crystal & space group & case & functional & remark & result \\
\hline
2H-MoTe2 & P63/mmc & Rh on Mo's site & DD-RSH-CAM & this charge state isn't settled & shortest Rh–Te separation, defect charge +2 2.61 Å; Rh off-site displacement, q = +2 0.24 Å \\
BiSbTe$_{3}$ & P2/m, no. 10 & substitutional rhodium impurity at the bismuth site, alloy with ordered site occupancies & r²SCAN+rVV10 & - & shortest Rh–Te separation, defect charge 0 2.70 Å; Rh off-site displacement, q = 0 0.31 Å \\